According to PBE, Y$_3$Sc$_3$InN$_7$ (#160) (uniaxial strain ε = +1.5% along [0001]) has an energy difference ΔE with respect to the unstrained lattice of 2.800 meV/atom and a uniaxial stress (tension positive) of 4.743 GPa. At the PBEsol level, Heusler MgNi$_2$In (#225) ((001) biaxial strain, ε = +0.75%) (remark: doubtful: it includes the strain energy of another functional's geometry) shows an energy difference ΔE with respect to the unstrained lattice of 1.577 meV/atom.